MgY2CoO6 [R-3], (11-20) surface, 8.1 Å film / HSE06 / electron affinity (EA): 4.73 eV